First-principles data

cubic Ga3AlP4 (P-43m), substitutional Mo impurity at the Al site, an ordered alloy by r²SCAN (remark: the spin is unsure) -> number of unpaired electrons per defect of charge +1 2, number of unpaired electrons per defect of charge 0 1, number of unpaired electrons per defect of charge -1 0.0, μ_Mo in the PAW sphere at defect charge state q = +1 1.57 μ_B, μ_Mo in the PAW sphere at defect charge state q = 0 0.80 μ_B
MgZn3Se4 (P-43m), Hf on Zn's site, an ordered alloy by r²SCAN (remark: the spin is unsure) -> number of unpaired electrons per defect of charge +2 0.0, number of unpaired electrons per defect of charge +1 1, number of unpaired electrons per defect of charge 0 0.0, μ_Hf in the PAW sphere at defect charge state q = +1 0.61 μ_B
bixbyite Sc2O3, substitutional Re impurity at the Sc site, on the 8a site with 6 O neighbours at a mean 2.12 Å by r²SCAN (remark: the spin is unsure) -> number of unpaired electrons per defect of charge -2 0.0, μ_Re in the PAW sphere at defect charge state q = +3 0.78 μ_B, μ_Re in the PAW sphere at defect charge state q = +2 1.62 μ_B, μ_Re in the PAW sphere at defect charge state q = +1 2.47 μ_B, μ_Re in the PAW sphere at defect charge state q = 0 1.75 μ_B, μ_Re in the PAW sphere at defect charge state q = -1 0.94 μ_B
tetragonal PbTiO3 (P4mm), substitutional As impurity at the O site, on the 1b site with 1 Ti neighbours at a mean 1.76 Å by r²SCAN (remark: the spin is unsure) -> number of unpaired electrons per defect of charge +7 0.0
luzonite Ga3AlAs4 (P-43m), substitutional Ag impurity at the Ga site, an ordered alloy by r²SCAN (remark: the spin is unsure) -> number of unpaired electrons per defect of charge -1 1, number of unpaired electrons per defect of charge -2 0.0, μ_Ag in the PAW sphere at defect charge state q = -1 0.13 μ_B
monoclinic ScAl7N8 (Cm), substitutional Ce impurity at the Sc site, an ordered alloy by r²SCAN (remark: the spin is unsure) -> number of unpaired electrons per defect of charge +1 0.0, number of unpaired electrons per defect of charge 0 1, number of unpaired electrons per defect of charge -1 2, μ_Ce in the PAW sphere at defect charge state q = 0 0.83 μ_B, μ_Ce in the PAW sphere at defect charge state q = -1 1.20 μ_B
cubic Al4Sb3As (P-43m), Ti interstitial defect, an ordered alloy by r2SCAN+rVV10 (remark: the spin is unsure; a lower state may be missing) -> number of unpaired electrons per defect of charge +2 2, number of unpaired electrons per defect of charge +1 3, μ_Ti in the PAW sphere at defect charge state q = +2 1.45 μ_B, μ_Ti in the PAW sphere at defect charge state q = +1 1.82 μ_B
rhombohedral Bi2Se3 (R-3m), interstitial N by r2SCAN+rVV10 (remark: the spin is unsure; a lower state may be missing) -> number of unpaired electrons per defect of charge +2 1, number of unpaired electrons per defect of charge -1 0.0, μ_N in the PAW sphere at defect charge state q = +2 0.13 μ_B
tetragonal MgZnSe2 (P-4m2), substitutional Ag impurity at the Mg site, an ordered alloy by r2SCAN+rVV10 -> number of unpaired electrons per defect of charge 0 1, number of unpaired electrons per defect of charge -1 0.0
2H-MoSe2 (P63/mmc), interstitial Cr by r2SCAN+rVV10 (remark: a lower state may be missing) -> number of unpaired electrons per defect of charge +2 4, number of unpaired electrons per defect of charge +1 5, μ_Cr in the PAW sphere at defect charge state q = +2 3.33 μ_B, μ_Cr in the PAW sphere at defect charge state q = +1 3.64 μ_B
HfZrO4 (Cmmm), K interstitial defect by r²SCAN (remark: the spin is unsure; a lower state may be missing) -> number of unpaired electrons per defect of charge +1 0.0, number of unpaired electrons per defect of charge 0 1
CaF2 (Fm-3m), interstitial Ag by r²SCAN (remark: the spin is unsure; a lower state may be missing) -> number of unpaired electrons per defect of charge +2 1, number of unpaired electrons per defect of charge +1 0.0, μ_Ag in the PAW sphere at defect charge state q = +2 0.55 μ_B
FeSi-type RuSi (P213), Pt interstitial defect by r²SCAN (remark: the spin is unsure; a lower state may be missing) -> number of unpaired electrons per defect of charge +1 1, number of unpaired electrons per defect of charge -1 1, number of unpaired electrons per defect of charge -2 0.0, μ_Pt in the PAW sphere at defect charge state q = +1 0.03 μ_B, μ_Pt in the PAW sphere at defect charge state q = -1 0.00 μ_B
cubic Al8SbAs7 (F-43m), substitutional Au impurity at the Al site, an ordered alloy, on the 16e site with 3 As + 1 Sb neighbours at a mean 2.49 Å by r²SCAN (remark: the spin is unsure) -> number of unpaired electrons per defect of charge 0 2, number of unpaired electrons per defect of charge -1 1, number of unpaired electrons per defect of charge -2 0.0, μ_Au in the PAW sphere at defect charge state q = 0 0.25 μ_B, μ_Au in the PAW sphere at defect charge state q = -1 0.14 μ_B
orthorhombic PbZrO3 (Pbam), Pt interstitial defect by r²SCAN (remark: a lower state may be missing; the spin is unsure) -> number of unpaired electrons per defect of charge +4 0.0, number of unpaired electrons per defect of charge +3 1, number of unpaired electrons per defect of charge +2 0.0, number of unpaired electrons per defect of charge 0 0.0, number of unpaired electrons per defect of charge -2 0.0, number of unpaired electrons per defect of charge -4 0.0
cubic InAl3P4 (P-43m), substitutional Ta impurity at the In site, an ordered alloy by r²SCAN (remark: the spin is unsure) -> number of unpaired electrons per defect of charge +2 0.0, number of unpaired electrons per defect of charge +1 1, number of unpaired electrons per defect of charge 0 2, μ_Ta in the PAW sphere at defect charge state q = +1 0.63 μ_B, μ_Ta in the PAW sphere at defect charge state q = 0 1.17 μ_B